{"compound": "orthorhombic Mg4Hf4Sb3As", "space_group": "Amm2, no. 38", "method": "optB88-vdW", "remark": "doubtful: it includes the strain energy of another functional's geometry", "energy of mixing from MgHfSb and MgHfAs in the I4/mmm structure [meV/atom]": 12.52}